| Compound | Space group | System | Method | Surface energy of the lowest termination of (100) at the Te-rich limit [J/m²] |
|---|---|---|---|---|
| BeTe | F-43m | face: (1 0 0), rich: Te | r²SCAN+rVV10 | 0.37 |